InAl3N3As [P3m1], under +3% of biaxial strain in the (0001) plane (on the ordered crystal's own axes) by DFT-PBEsol => a 3.481 Å, cell length c 11.24 Å
titanium tin sulfide TiSnS4 [P2/m] by PBE+D3(BJ) => a 5.569 Å, unit-cell parameter b 3.522 Å, cell length c 6.239 Å, density ρ 4.002 g/cm^3, nearest-neighbor distance averaged over all atoms 2.467 Å, ∠(a, c) of the conventional cell 91.23 degrees
CuSi2N3 [Cmc2_1] by DFT-r2SCAN => a 9.393 Å, unit-cell parameter b 5.496 Å, cell length c 4.889 Å, density ρ 4.256 g/cm^3, nearest-neighbor distance averaged over all atoms 1.762 Å, smallest interatomic separation 1.726 Å
Zr2InC MAX phase [P6_3/mmc], gallium incorporated on the indium sublattice, 1 out of 8 by DFT-r2SCAN => a 3.358 Å, cell length c 14.95 Å, average bond length at the dopant site (12 nearest neighbors) 3.242 Å, relative variation of the volume per atom -0.871 %